Ga6PAs5 (space group Pmm2), Sn substituting for Ga (site 1 of 4), 1 in 24 by OFR2 → calculated width of the largest electronic gap close to EF 0.605 eV, calculated HOMO-LUMO gap 0.000 eV